First-principles data

[CCSD(T)//PBE0-D3(BJ)] the gas-phase reaction NiCl2(py) → NiCl2 + pyridine, py: pyridine (remark: the program warned about an electronic state): bond dissociation energy at 298 K (as an enthalpy) = 141.5 kJ/mol